Simulation summary

formula, method, d(Pd)_min at the bottom of the step [Å], Bader charge at the step's foot [e], "Hirshfeld spin moment, absolute value, at the step's foot [μ_B]"
a single Co adatom at a close-packed step of Pd(100), PBEsol, 2.40, 0.44, 2.32